Simulation summary

Formula	Symmetry	Theory	Result
monoclinic HfMoS4	Cm	r2SCAN+rVV10	density of states within about 0.2 eV of the Fermi level 0.484 states/eV per atom
ReSTe	R3m	GGA-PBEsol	density of states within about 0.2 eV of the Fermi level 0.739 states/eV per atom; mean Fermi velocity 3.264 10⁵ m/s